Computed values

SmMoO4Cl (space group C2/m) was studied in r²SCAN shifted to the HSE06 gap, where its n (E ∥ b, λ = 589 nm) equals 1.89, its refractive index at 589 nm at 7° to the c axis equals 2.02 and its refractive index at 589 nm nearly parallel to a* equals 2.03.
K4Pa3NpN8 (space group R-3m) was studied in r²SCAN shifted to the HSE06 gap, where its no(589 nm) equals 2.61 and its index of refraction along c at a wavelength of 589 nm equals 2.14.
Er3SiO4(SeO3)2F (space group Pnna) was studied in r²SCAN shifted to the HSE06 gap, where its refractive index along the a axis at 589 nm equals 1.79, its n (E ∥ b, λ = 589 nm) equals 1.88 and its index of refraction along c at a wavelength of 589 nm equals 1.83.
LiSrAlSb2 (space group P3m1) was studied in r²SCAN+rVV10 shifted to the HSE06 gap, where its no(589 nm) equals 3.71 and its index of refraction along c at a wavelength of 589 nm equals 4.18.
Within r²SCAN+rVV10 shifted to the HSE06 gap, C8H8CdN6S2 (space group P2_1/c) is found to have a refractive index at 589 nm at 27° to the c axis of 1.70, a real part of the refractive index at 589 nm with the electric field 45° off the a axis of 1.82 and a n (E ∥ b, λ = 589 nm) of 2.02.
BaCuFeAmO5 (space group P4mm) was studied in r²SCAN+U shifted to the HSE06 gap, where its no(589 nm) equals 4.03 and its index of refraction along c at a wavelength of 589 nm equals 2.49.
ordered Mg0.5Cd0.5O (space group Pmmn) was studied in r²SCAN shifted to the HSE06 gap, where its refractive index along the a axis at 589 nm equals 1.99, its n (E ∥ b, λ = 589 nm) equals 2.08 and its index of refraction along c at a wavelength of 589 nm equals 2.07.
SmH2I (space group R-3m) was studied in r²SCAN+rVV10 shifted to the HSE06 gap, where its no(589 nm) equals 2.67 and its index of refraction along c at a wavelength of 589 nm equals 2.48.
Sr2ZnGe2O7 melilite was studied in r²SCAN shifted to the HSE06 gap, where its no(589 nm) equals 1.73 and its index of refraction along c at a wavelength of 589 nm equals 1.77.
Within r²SCAN+U+rVV10 shifted to the HSE06 gap, CoPO3F·3H2O (space group P-1) is found to have an index of refraction at 589 nm along a principal axis tilted 41° from b of 1.55, a refractive index at 589 nm at 26° to the c axis of 1.56 and a real part of the refractive index at 589 nm with the electric field 43° off the a axis of 1.59.
Ba2MgNpS5 (space group Cmc2_1) was studied in r²SCAN+rVV10 shifted to the HSE06 gap, where its refractive index along the a axis at 589 nm equals 2.42, its n (E ∥ b, λ = 589 nm) equals 2.45 and its index of refraction along c at a wavelength of 589 nm equals 2.29.
Within r²SCAN+U shifted to the HSE06 gap, CaMg30VO32 (space group P4/mmm) is found to have a no(589 nm) of 1.74 and an index of refraction along c at a wavelength of 589 nm of 1.73.
Experimentally, CdTe (F-43m) has a refractive index of 2.7 (mid-IR optics). Experimentally, CdTe (phase not stated) has a refractive index of 2.84 (visible light, region of no absorption). CdTe (space group Pnma) was studied in r²SCAN+rVV10 shifted to the HSE06 gap, where its refractive index along the a axis at 589 nm equals 3.18, its n (E ∥ b, λ = 589 nm) equals 3.36 and its index of refraction along c at a wavelength of 589 nm equals 3.48.
SrBi6V4O20 (space group P-1) was studied in r²SCAN shifted to the HSE06 gap, where its index of refraction at 589 nm along a principal axis tilted 35° from b equals 2.24, its refractive index at 589 nm at 53° to the c axis equals 2.30 and its real part of the refractive index at 589 nm with the electric field 33° off the a axis equals 2.32.
Within r²SCAN+rVV10 shifted to the HSE06 gap, C10H8I3N2Sb (space group P-1) is found to have an index of refraction at 589 nm along a principal axis tilted 37° from b of 2.16, a refractive index at 589 nm at 24° to the c axis of 2.32 and a real part of the refractive index at 589 nm with the electric field 32° off the a axis of 2.48.
Within r²SCAN+rVV10 shifted to the HSE06 gap, C11H17NO6 (space group P21) is found to have a real part of the refractive index at 589 nm with the electric field 36° off the a axis of 1.57, a refractive index at 589 nm at 28° to the c axis of 1.58 and a n (E ∥ b, λ = 589 nm) of 1.61.